Simulation summary

| Formula | Symmetry | System | Method | Formation energy [eV per atom] | experiment |
|---|---|---|---|---|---|
| Si2O3(SO4) | P4_12_12 | - | HSE06 hybrid DFT | -2.21 | - |
| LuBi2O4Br | P4/mmm | - | r2SCAN meta-GGA | -2.15 | - |
| Ru2TiSb | I4/mmm | - | r²SCAN+rVV10 | -0.49 | - |
| LaEu2Pd4As4 | Pmmm | - | r2SCAN meta-GGA | -1.09 | - |
| Ba2CdWO6 | R-3 | - | PBE0 | -2.45 | - |
| Cs2CdBr4 | Ama2 | - | DFT (PBE) | -1.45 | - |
| Re5Os2B4 | R-3m | - | r2SCAN meta-GGA | -0.20 | - |
| MnH2BO3(OH) | P2_1 | - | DFT (PBE) | -1.45 | - |
| Ra3Ba2Zr3O11 | P4mm | - | r2SCAN meta-GGA | -3.38 | - |
| Rh5In6 | P4/mmm | - | DFT (PBE) | -0.38 | - |
| MnTcO3 | R3c | - | r²SCAN+U | -1.86 | - |
| CaOsSi | P4/nmm | treated as non-magnetic | r2SCAN meta-GGA | -0.54 | - |
| AgCu(SeO3)2 | P2_1/m | - | r2SCAN meta-GGA | -0.66 | - |
| RbZnAs | P-6m2 | - | r2SCAN meta-GGA | -0.57 | - |
| BaRh6Sb4 | I4mm | - | r2SCAN meta-GGA | -0.38 | - |
| CsAl2F7 | Cmcm | - | r²SCAN+rVV10 | -3.77 | - |
| CuCrCl3 | R-3c | - | DFT (PBE) | -0.71 | - |
| Ga3Te2Se | C2/m | - | r2SCAN meta-GGA | -0.51 | - |
| α-MnS | - | - | DFT (PBE) | -0.42 | formation enthalpy -51.2 kcal/mol (α, 298 K) |
| Cs2Pb2(CO3)2(O2) | C2/m | - | r2SCAN meta-GGA | -1.44 | - |
| ErAl3O6 | C2/c | - | DFT (PBE) | -3.13 | - |
| Ni3Al6Si | R-3m | - | r2SCAN meta-GGA | -0.45 | - |
| Li2GeVO5 | P4/nmm | - | r2SCAN meta-GGA | -2.31 | - |
| CsC2N3 | Imm2 | - | r²SCAN+rVV10 | -0.11 | - |
| CrWCl6 | P2/m | - | r²SCAN+U+rVV10 | -1.25 | - |
| NbOCl2 | C2/c | - | r2SCAN meta-GGA | -2.08 | NbOCl2 (C2): formation enthalpy -774 kJ/mol (298 K) |
| Ba2AlPaO6 | Fm-3m | - | r2SCAN meta-GGA | -3.48 | - |
| CaYAsTe | P2_1/m | - | DFT (PBE) | -1.52 | - |
| Fe3As | Pm-3m | - | DFT (PBE) | 0.01 | - |
| Li2Fe4O7 | P1 | - | r²SCAN+U | -1.79 | - |
| CsTa(PO4)2 | C2/m | - | r2SCAN meta-GGA | -2.69 | - |
| V5W7Os4 | P2 | - | r2SCAN meta-GGA | -0.18 | - |